Calculated properties

Mn1 P1 W1 (Pnma, orthorhombic) by r2SCAN meta-GGA -> computed band gap with spin-orbit coupling 0.00 eV